Computed values

Formula & Space group & Method & Remark & ΔH$_{mix}$ relative to BiO$_2$ (C2/c) and SbO$_2$ (C2/c) [meV/atom] \\
\hline
BiSb$_3$O$_8$ & No. 5 & HSE06 & doubtful: it includes the strain energy of another functional's geometry & -116.4 \\